First-principles data

r2SCAN gives a Ga_N center in Nb2N (niobium nitride) (space group P-31m) (the lowest of the inequivalent sites) (remark: not checked against measurements) a solution energy (against bulk Ga and N2) of 5.85 eV.
RPBE on r²SCAN geometries predicts that an extra La atom in amorphous Ta50C25N25 (relaxed from the largest voids, mean over sites) (remark: not checked against measurements; a learned potential made the glass; an estimate, as the glass settled further at some sites) has a solution energy (against bulk La) of 0.73 eV.